## Ga₂O₃ in the amorphous phase, Ga atom (bonded to 4 O; 3.16 Å from the defect) at interstitial H (charge -1; as H on metal; nearest metals Ga at 1.5 Å, Ga at 2.4 Å, Ga at 3.1 Å, Ga at 3.2 Å and Ga at 3.3 Å)
LAK on r2SCAN geometries results
remark: such values missed their lab check; a learned potential made the glass; usually not the lowest form at this charge
C_Q(⁷¹Ga): -13.6 MHz